Simulation summary

When an O atom (bonded to 2 In and 1 Ga; 3.78 Å from the defect) at an O vacancy holding one H (charge +1; as H on metal; the missing O was bonded to 2 In and 1 Ga; nearest metals Ga at 1.9 Å, In at 2.1 Å, In at 2.5 Å, Ga at 3.5 Å and In at 3.5 Å) in a-InGaZnO4 (cooling rate 270 K/ps) is calculated with LAK on r2SCAN geometries (remark: such values missed their lab check; a learned potential made the glass; the sign means little, as η is near 1), the quadrupole coupling C_Q of ¹⁷O is -4.18 MHz.